According to an optimally tuned hybrid (PBE-based, with a spin-orbit correction), Na3AlAs2 (Ibam) has a calculated Eg,dir − Eg,fund (OT hybrid functional) of 0.08 eV.

According to an optimally tuned hybrid (PBE-based, with a spin-orbit correction), chalcopyrite BeGeAs2 has a calculated Eg,dir − Eg,fund (OT hybrid functional) of 0.41 eV.

At the an optimally tuned hybrid (PBE-based, with a spin-orbit correction) level, ZnGa2GeN4 (Pmn2_1) shows a calculated Eg,dir − Eg,fund (OT hybrid functional) of 0.00 eV.

At the an optimally tuned hybrid (PBE-based, with a spin-orbit correction) level, Li2ZnSiTe4 (I-42m) shows a calculated Eg,dir − Eg,fund (OT hybrid functional) of 0.11 eV.

According to an optimally tuned hybrid (PBE-based, with a spin-orbit correction), CdInSbTe (R3m) has a calculated Eg,dir − Eg,fund (OT hybrid functional) of 0.00 eV.

At the an optimally tuned hybrid (PBE-based, with a spin-orbit correction) level, Cu2HgSiS4 (Pmn21) shows a calculated Eg,dir − Eg,fund (OT hybrid functional) of 0.00 eV.

At the an optimally tuned hybrid (PBE-based, with a spin-orbit correction) level, ZnBeTe2 (I-42d) shows a calculated Eg,dir − Eg,fund (OT hybrid functional) of 0.02 eV.

At the an optimally tuned hybrid (PBE-based, with a spin-orbit correction) level, Sr2Ge3O8 (C2/m) shows a calculated Eg,dir − Eg,fund (OT hybrid functional) of 0.33 eV.